At the r²SCAN on HSE06 geometries level, the C<sub>O</sub>–N<sub>O</sub> complex in monoclinic HfO<sub>2</sub> (charge 0, spin 1/2, on the O site with 4 Hf at a mean 2.20 Å and the O site with 3 Hf at a mean 2.08 Å, about C1 symmetry, nucleus: Hf with 5 O at 2.02 to 2.40 Å, 1 N at 2.09 Å and 1 C at 2.17 Å, 2.17 Å from the atom with the most spin) (remark: this charge is never the stable one; the isotropic part lacks core polarization) shows an isotropic hyperfine coupling constant of ¹⁷⁷Hf of -14.8 MHz and a ¹⁷⁷Hf dipolar HFC A<sub>dip</sub> (A∥ = A<sub>iso</sub> + 2A_dip) of 0.32 MHz.